Calculated properties

Task: estimate the r²SCAN+D3(BJ) result for HfZr<sub>2</sub>Se<sub>2</sub>Te<sub>4</sub> (space group Cm, no. 8).
Answer: energy of formation -1.2 eV per atom